First-principles data

We ran rVV10 on a substitutional Li impurity at the Sn site (Li_Sn) in SnSb2Se2Te2 (R3m) (1 of 4 replaced) and found that its substitutional energy is -0.67 eV.

We ran PBE+D3(BJ) on a substitutional Sb impurity at the Te site (Sb_Te) (site 3 of 3) in Te5Se (P2) (1 of 20 replaced) (remark: doubtful: it includes the strain energy of another functional's geometry) and found that its substitutional energy is 0.00 eV.

We ran DFT-r2SCAN on a substitutional B impurity at the Si site (B_Si) in Li2Si2O5 (P2) (1 of 8 replaced) (remark: doubtful: it includes the strain energy of another functional's geometry) and found that its substitutional energy is 3.97 eV.

We ran DFT (LDA) on a substitutional Al impurity at the Ni site (Al_Ni) in RuNi (R-3m) (1 of 16 replaced) (remark: doubtful: it includes the strain energy of another functional's geometry) and found that its substitutional energy is -1.56 eV.

We ran DFT-PBEsol on a substitutional N impurity at the S site (N_S) in MnS (R-3m) (1 of 14 replaced) and found that its substitutional energy is 0.82 eV.

We ran DFT-PBE on a substitutional Al impurity at the Zn site (Al_Zn) (site 4 of 4) in Mg3Zn5O8 (Cm) (1 of 10 replaced) and found that its substitutional energy is -2.54 eV.

We ran SevenNet-0 (machine-learned potential) on a substitutional Zn impurity at the Pt site (Zn_Pt) (next to 2 Ge, 2 Ni, 2 Pt and 4 Si) in PtNiGeSi (Pm) (1 of 8 replaced) and found that its substitutional energy is 1.41 eV.

We ran RPBE+D3 on a substitutional Te impurity at the P site (Te_P) in Al3PAs2 (Imm2) (1 of 5 replaced) (remark: doubtful: it includes the strain energy of another functional's geometry) and found that its substitutional energy is 1.44 eV.

When a substitutional I impurity at the Te site (I_Te) in Ge4S2SeTe (Pm) (1 of 4 replaced) is calculated with optB86b-vdW (remark: doubtful: it includes the strain energy of another functional's geometry), the substitutional energy is 0.01 eV.

We ran PBE+D3 on a substitutional C impurity at the N site (C_N) (site 2 of 2) in β-Ge3N4 (P6_3/m) (1 of 16 replaced) (remark: doubtful: it includes the strain energy of another functional's geometry) and found that its substitutional energy is 2.52 eV.

When a substitutional Cd impurity at the Mg site (Cd_Mg) in half-Heusler MgCuSn (1 of 8 replaced) is calculated with MACE-MPA-0 (machine-learned potential), the substitutional energy is 0.61 eV.

We ran DFT (LDA) on a substitutional Zn impurity at the Al site (Zn_Al) (next to 1 Al and 3 S) in Al2SeS (P-6m2) (1 of 16 replaced) (remark: doubtful: it includes the strain energy of another functional's geometry) and found that its substitutional energy is 1.10 eV.

We ran SevenNet-l3i5 (machine-learned potential) on Li substituting for Cr in CrMn2Te3 (P-1) (1 in 4) and found that its substitutional energy is -1.58 eV.

When a substitutional P impurity at the S site (P_S) in CdAl2S4 (I4_1/amd) (1 of 16 replaced) is calculated with MACE-MPA-0 (machine-learned potential), the substitutional energy is 1.77 eV.

When a substitutional Pb impurity at the Li site (Pb_Li) in rock salt LiCl (1 of 16 replaced) is calculated with DFT-PBE (remark: doubtful: it includes the strain energy of another functional's geometry), the substitutional energy is 5.20 eV.

When a substitutional Zr impurity at the Hf site (Zr_Hf) in m-HfO2 (1 of 8 replaced) is calculated with r2SCAN+rVV10 (remark: doubtful: it includes the strain energy of another functional's geometry), the substitutional energy is 0.16 eV.